{"formula": "InGaZnO4 in a low-density amorphous state at 5.24 g/cm³", "case": "13 non-hydroxyl O atoms (those within 4 Å of the defect) at interstitial H (charge +1; as a hydroxyl; nearest metals Ga at 2.5 Å, Zn at 2.7 Å, In at 2.9 Å, Ga at 3.0 Å and In at 3.0 Å)", "xc": "r²SCAN", "remark": "not checked against measurements; a learned potential made the glass; without the cell's charged background, about 0.2 eV higher per unit of positive charge", "mean initial-state O 1s binding-energy shift (relative to the same atoms without the defect) [eV]": 0.15}